Computed values

PBEsol ΔSCF on r²SCAN+rVV10 geometries run on pristine (-111) facet of m-HfO2, C atom (in C3H5O2; bonded to 2 O and C) of reacted EtCOOH (split into C3H5O2 (on Hf) and H (on O)), at a coverage of 0.76/nm² (remark: its lab check passed, but had no case like this; other products may be lower; less sure, as electrons probably drifted into a level that the hole pulls down) finished: C 1s BE (vs. E_vac of the adsorbate-free surface, one-point calibration to experiment) = 293.67 eV
PBEsol ΔSCF on r²SCAN+rVV10 geometries run on clean a-Al2O3 slab, C atom (bonded to 3 H and Si; one of 3 alike) of intact adsorbed SiMe3(NMe2), at a coverage of 0.90/nm² (remark: its lab check passed, but had no case like this; one small patch, and a learned potential made the glass; at best metastable, as a reacted form is lower) finished: C 1s BE (vs. E_vac of the adsorbate-free surface, one-point calibration to experiment) = 290.26 eV